When neutral silicon on the palladium site (Si_Pd) (site 2 of 3) in Pd₅PtSi₃ (space group Cm, no. 8) (27-atom cell, μi = μi(pure element)) is calculated with PET-OMAD-S (machine-learned potential), the formation energy is 2.28 eV. We ran GGA-PBEsol on a (010) film of MgZnO2 (about 11 Å thick ({10-10} on the underlying hexagonal axes), with Sn for the outermost Mg) and found that its mean distance to the nearest neighbour is 1.972 Å, its height between the outermost atoms is 10.33 Å and its distance from a replaced site to the nearest atom of the rest of the film is 2.048 Å. We ran GGA-PBEsol on Si₃Ge₂Sn (space group Cm, no. 8) and found that its volume is 23.0 Å³/atom. We ran rev-vdW-DF2 on a freestanding sheet of ordered SnS₀.₅Se₀.₅ (space group Pmc2₁, no. 26) (1 ML) and found that its mean electron effective mass is 0.18 m_e.